PBEsol+DMFT run on GaMnGe [P4/nmm] finished: largest long-lived d-shell local moment in the paramagnetic state = 2.446 μ_B, maximum instantaneous local moment of a d shell = 2.925 μ_B
PBEsol run on AlGa4BN4Sb2 [Cm] finished: E_form = -0.11 eV/atom
PBEsol run on GaZn7La2 [P-4m2], neutral La vacancy (V_La), 30-atom supercell, elemental reference states finished: formation enthalpy = 3.81 eV
PBEsol run on AlCd2AgO4 [I-42m], (100) slab, 12.6 Å thick film finished: specific surface energy = 1.19 J m-2
BEEF-vdW run on La2MgCa [P4mm], (110) slab, 7.8 Å thick film (remark: doubtful: it includes the strain energy of another functional's geometry) finished: specific surface energy = 0.72 J m-2
r2SCAN run on orthorhombic perovskite TiBaO3, substitutional Ru on the Ti site (Ru_Ti), site fraction 1/6 finished: total magnetic moment per cell = 2 μ_B, largest local magnetic moment (spin contribution) = 1.165 μ_B
HSE06 run on In2PdSr2 [C2/m] (remark: doubtful: it includes the strain energy of another functional's geometry) finished: E_form = -0.61 eV/atom
PBEsol run on Ca3TeO6 [P21/c], As substituting for O (site 2 of 3), 1 in 24 finished: ΔE_sub = 6.84 eV
HSE06 run on SnPd5, (110)-oriented film, t_film ≈ 9 Å, surface ∥ parent {111}_cubic, outermost Pd → Cu finished: DOS within ~0.2 eV of E_F = 0.263 states/eV per atom
HSE06 run on Al3InP3As [Pm] finished: shear modulus (VRH average) = 44.18 GPa, VRH Young's modulus = 112.2 GPa, ν_VRH = 0.270, Vickers hardness predicted by an empirical model = 6.672 GPa, polycrystalline longitudinal sound velocity = 6.425 km/s, transverse sound velocity v_t of the polycrystalline aggregate = 3.608 km/s
PBEsol+SOC run on Ni4Pt3Fe [Immm] finished: theoretical VBM–CBM gap = 0.00 eV
MEAM (force field) run on NiCoFe [Pnma], (001) slab, 11.2 Å thick film finished: specific surface energy = 2.31 J m-2